Computed values

* amorphous indium gallium oxide with an atomic In:Ga ratio of 2:1, O atom (bonded to 2 In and 1 Ga; 3.71 Å from the defect) at an O vacancy holding one H (charge -1; as H on metal; the missing O was bonded to 2 In and 1 Ga; nearest metals Ga at 1.9 Å, In at 2.2 Å, In at 2.3 Å, In at 3.0 Å and In at 3.6 Å): r²SCAN (remark: not checked against measurements; a learned potential made the glass; it may ionize in a larger cell; metals trap two of the electrons, and in HSE06 such forms are almost never as stable as charge +1; includes a lasting rearrangement of the glass; without the cell's charged background, about 0.2 eV higher per unit of positive charge; with the core hole its sign may differ) initial-state O 1s binding-energy shift (relative to its element's mean in the defect-free film) 0.12 eV, initial-state O 1s binding-energy shift (relative to the same atom without the defect) -0.23 eV
* amorphous indium gallium oxide with an atomic In:Ga ratio of 1:2, O atom (bonded to 3 Ga; 2.51 Å from the defect) at an O vacancy with one H 3.6 Å away (charge -1; as H on metal; the missing O was bonded to 1 In and 2 Ga; the metals nearest to the vacant site are In at 1.5 Å, Ga at 1.7 Å, In at 2.5 Å, Ga at 3.0 Å and Ga at 3.3 Å): r²SCAN (remark: not checked against measurements; a learned potential made the glass; metals trap two of the electrons, and in HSE06 such forms are almost never as stable as charge +1; without the cell's charged background, about 0.2 eV higher per unit of positive charge; with the core hole its sign may differ) initial-state O 1s binding-energy shift (relative to its element's mean in the defect-free film) -0.38 eV, initial-state O 1s binding-energy shift (relative to the same atom without the defect) 0.23 eV